α-cristobalite SiO2(101) with 4.9 single silanols per nm², reaction O-SiF3* + H2O → O-SiF2(OH)* + HF (co-reactant's ligand exchange; following O-H* + SiF4 → O-SiF3* + HF; the grafted Si is bonded to one O of the surface), 1.63 nm² cell
functional: r2SCAN+rVV10
remark: this method missed its lab check on barriers; a higher saddle may lie on the way
activation barrier (from the adsorbed state): 0.75 eV
transition-state energy (relative to the separated reactants): 0.00 eV
reverse barrier (from the adsorbed products): 0.58 eV
overall barrier (largest rise from any state to a later one, desorption included): 0.90 eV